HISS run on interstitial O near the interface of SiO2 on 4H-SiC(1-100), 1.8 Å into the 4H-SiC from interface 2, bonded to 1 C + 1 Si at charge +2, bonded to 3 Si at charge -2 (remark: one site in one model; one charge is only metastable; includes a wider rearrangement of the stack; the defect moves or rebonds away from this site; the same calculation in HSE06 missed its lab check) finished: +2/0 CTL referenced to the 4H-SiC VBM = -0.27 eV, +1/0 CTL referenced to the 4H-SiC VBM = -0.09 eV, 0/-1 CTL referenced to the 4H-SiC VBM = 5.49 eV, 0/-2 CTL referenced to the 4H-SiC VBM = 3.99 eV